Calculated properties

When tetragonal Ag1 La5 (space group P4/mmm) is calculated with DFT-r2SCAN, the density of states within about 0.2 eV of the Fermi level is 1.387 states/eV per atom.

We ran PET-OMat-S (machine-learned potential) on cubic Mo1 Rh1 V2 (space group Fm-3m) and found that its longitudinal speed of sound in a polycrystal is 5.994 km/s, its transverse speed of sound in a polycrystal is 2.981 km/s and its elastic Debye temperature is 412.4 K.

When tetragonal Cd1 Mg1 Se2 (space group P-4m2) is calculated with vdW-DF-C09, the energy of formation is -0.90 eV per atom.

We ran DFT-PBEsol on Na2Li2TiO4 (space group C2/m) (remark: without LO-TO splitting) and found that its top optical phonon is 641 cm⁻¹.

When rhombohedral In1 S1 (space group R3m) is calculated with AFQMC, the cohesive energy is 3.503 eV/atom.

When rhombohedral Cl1 Li4 N1 (space group R-3m) (ε_biax = -0.5% in the (0001) plane) is calculated with rev-vdW-DF2, the mean electron mass is 0.40 electron masses.

When tetragonal Mg1 Rb1 Sb1 (space group P4/nmm) is calculated with DFT-HSE06, the calculated band gap is 1.64 eV.

We ran DFT (LDA) on monoclinic Ba2 O6 Ta1 Y1 (space group C2/m) and found that its energy of formation is -3.60 eV per atom.

When akimotoite (MgSiO3) (space group R-3) is calculated with PBEsol+D3(BJ) (remark: doubtful: it includes the strain energy of another functional's geometry), the energy of formation is -2.87 eV per atom. As measured, MgSiO3 (R-3) has a formation enthalpy of -1490 kJ/mol (ilmenite, 298 K).

We ran DFT-r2SCAN on orthorhombic Cl3 Cs2 F1 H2 (space group Fmm2) (+2.4% strain along [100], no Poisson relaxation) and found that its mean electronic relative permittivity is 2.265 and its long-wavelength refractive index (mean over directions) is 1.505.

When rhombohedral Be1 Mg1 Te4 Zn2 (space group R3m) (-2.4% biaxial strain parallel to (10-10), zero out-of-plane strain) is calculated with DFT-r2SCAN, the calculated band gap is 2.29 eV.

When GaAl2P3 (space group Imm2) is calculated with WC, the calculated smallest direct gap is 1.787 eV.

We ran DFT-PBEsol on stannite-type Cu2ZnGeTe4 (+1.5% strain along [100], no Poisson relaxation) (remark: without LO-TO splitting) and found that its top optical phonon is 216 cm⁻¹.

We ran DFT (LDA) on orthorhombic Al2 Cr1 Ga2 (space group Fmmm) and found that its elastic Debye temperature is 510.1 K.

We ran PET-OMAD-S (machine-learned potential) on hexagonal Ca1 Ga1 Zn1 (space group P6_3/mmc) and found that its bulk modulus is 47 GPa.

We ran HISS on fcc Ir (+1.6% strain along [110], no Poisson relaxation) and found that its density of states within about 0.2 eV of the Fermi level is 0.648 states/eV per atom and its mean Fermi velocity is 10.06 10⁵ m/s.